{"compound": "PbZrO3", "space_group": "Pbam, orthorhombic", "system": "Pb-on-Zr antisite defect (Pb_Zr), in the growth that favours it most", "method": "r2SCAN with HSE06 band edges", "formation energy at the VBM for charge state 0 [eV]": 0.65}
{"compound": "AlSiCN", "space_group": "P3m1", "method": "r²SCAN", "remark": "signs depend on the cell's orientation", "electro-optic tensor element r13 [pm/V]": 0.27, "electro-optic tensor element r51 [pm/V]": 0.09}
{"compound": "Ba3Pt4Zn4", "space_group": "I-43m", "method": "r²SCAN", "principal EFG component Vzz at the Pt site [×10²¹ V/m²]": -27.9, "EFG asymmetry parameter η at the Pt site": 0.00}
{"compound": "FeNi3", "space_group": "Cmmm, orthorhombic", "method": "r2SCAN + SOC", "magnetocrystalline anisotropy coefficient [MJ/m³]": 0.061, "magnetic anisotropy energy (MAE) [meV per magnetic atom]": 0.0041, "observed": "FeNi3 (Pm-3m): magnetic anisotropy constant = -0.0025 MJ/m³ (K1, slowly cooled, atomically ordered)"}